According to r²SCAN, ScMg2Au4Zn (R-3m) has an imaginary part of the interband dielectric function at 3 eV of 9.3 and an imaginary part of the interband dielectric function at 5 eV of 4.3. According to r²SCAN, SrLaAu2 (Fm-3m) has an imaginary part of the interband dielectric function at 3 eV of 3.0 and an imaginary part of the interband dielectric function at 5 eV of 6.2. At the r²SCAN level, La2RhIr3Si4 (P-4m2) shows an imaginary part of the interband dielectric function at 3 eV of 13 and an imaginary part of the interband dielectric function at 5 eV of 9.5. At the r²SCAN level, Cu₇Mg₆ (R3̄m) shows an imaginary part of the interband dielectric function at 3 eV of 6.2 and an imaginary part of the interband dielectric function at 5 eV of 3.4.